Q: What does HSE06 with r2SCAN's spin-orbit shift give for the 2D heterostructure BiTeI/GeBi2Te4?
A: The theoretical energy gap of BiTeI is 1.17 eV.